DFT results

According to LDA (SIESTA, on a learned potential's structure, single-ζ), a (10-15) grain boundary in Ru with its tight atom taken out has a specific resistance of 0.6864 fΩ m². At the r²SCAN (our DFT code, on VASP's structure, k points: 4) level, Ga for Si in the film (site 1, with 2 Ge and 2 Si as neighbours) at a contact of amorphous Ti0.50(Si,Ge)0.50 on Si0.5Ge0.5, sample 11 shows a segregation energy from the bulk of -0.536 eV and a shift of the electron barrier of 0.0963 eV. At the PET-MAD (a learned potential) level, H diffusion via the O-Ga-O path around site 12 in a-SiO2 model A (Ga on a Si⁴⁺ site, Si-O-Si bond angles of 123° and 154°) shows an energy change in the hop of 0.274 eV and a migration barrier of 0.584 eV. According to a tunnelling model on HSE06+SOC, the antimony dopant replacing silicon at site 2 of plane 1, next to 2 Ti, 2 Ge and 2 Si atoms, at the interface between Si0.5Ge0.5 and amorphous Ti0.33(Si,Ge)0.67 (sample 4) has a log10 of the contact resistivity in Ω cm² of -9.10.